| compound | case | method | remark | TS Ru···C distance (bond cleavage) [Å] | abs(ν_imag) at the TS, rigid slab [cm^-1] | q_Bader(ads) at the TS [e] | ZPE(TS) − ZPE(reactant state) [eV] |
|---|---|---|---|---|---|---|---|
| reaction Ru(dmpd)2* → Ru(dmpd)* + dmpd* on Ru(10-15) | dmpd: 2,4-dimethylpentadienyl | rev-vdW-DF2 | DFT didn't follow the whole path | 2.20 | 22 | -0.85 | -0.04 |